[hybrid DFT (HSE06)] MgMnNi4Au2N2 [I4/mmm], -1% (100) biaxial strain (remark: not the ground state; doubtful): strain-induced change in total energy = 2.187 meV per atom, mean in-plane stress (negative in compression) = -2.933 GPa
[SCAN] ZrRhBi [F-43m], -1% (001) biaxial strain: strain-induced change in total energy = 3.608 meV per atom, mean in-plane stress (negative in compression) = -2.530 GPa